First-principles data

compound & symmetry & functional & remark & energy per atom referenced to the P42/mnm structure [meV per atom] \\
\hline
zinc-blende ZnO & - & SevenNet-0+D3(BJ) (machine-learned potential) & - & -30.28 \\
hcp Ta & P63/mmc & DFT (PBE) & doubtful: it includes the strain energy of another functional's geometry & 285.1 \\